DFT results

Q: What does r²SCAN give for BaZnIn [P-6m2, #187]?
A: The Ba-site Vzz is -1.49 ×10²¹ V/m², the quadrupole asymmetry parameter for barium is 0.00, the absolute value of the nuclear quadrupole coupling constant of barium is 8.51 MHz, the highest pure quadrupole resonance frequency of barium is 4.26 MHz, the Zn-site Vzz is 11.3 ×10²¹ V/m² and the quadrupole asymmetry parameter for zinc is 0.00.